Simulation summary

- amorphous Ga-Zn-O with Ga:Zn = 1:5, metal atom (of those within 4 Å) whose 1s level changes most at an O vacancy (charge +2): r2SCAN ΔSCF (remark: not checked against measurements; a learned potential made the glass; some sites include a lasting rearrangement of the glass) scatter (1σ) of the core-level Ga 2p binding-energy shift (over 4 sites where that is Ga) 0.30 eV, scatter (1σ) of the core-level Zn 2p binding-energy shift (over 25 sites where that is Zn) 0.41 eV